Simulation summary

formula, space group, functional, result
LaTe6Y3, "P21/m, #11", r2SCAN+rVV10, electron effective mass for density of states calculations 1.2 m_0; effective density of states in the conduction band at 300 K 3.2e+19 per cm³; energy separation to the next conduction band 0.27 eV; effective mass (holes) 0.46 m_0; mh* (DOS) 0.61 m_0; VB effective density of states at 300 K 1.2e+19 per cm³
Rb2KMnH6, Fm-3m, r²SCAN, electron effective mass for density of states calculations 0.96 m_0; effective density of states in the conduction band at 300 K 2.3e+19 per cm³; energy difference from the first conduction band to the next with the same spin 0.51 eV; energy of the opposite-spin conduction band minimum above the CBM 0.16 eV; effective mass (holes) 17 m_0; mh* (DOS) 16 m_0
AsMg3P, "P21/m, #11", r2SCAN+rVV10, electron effective mass for density of states calculations 0.81 m_0; effective density of states in the conduction band at 300 K 1.8e+19 per cm³; energy separation to the next conduction band 0.17 eV; effective mass (holes) 1.0 m_0; mh* (DOS) 1.8 m_0; VB effective density of states at 300 K 6e+19 per cm³
BeMgS2, "Cm, #8", r²SCAN, electron effective mass for density of states calculations 0.95 m_0; effective density of states in the conduction band at 300 K 2.3e+19 per cm³; energy separation to the next conduction band 0.93 eV; effective mass (holes) 0.95 m_0; mh* (DOS) 2.0 m_0; VB effective density of states at 300 K 7.2e+19 per cm³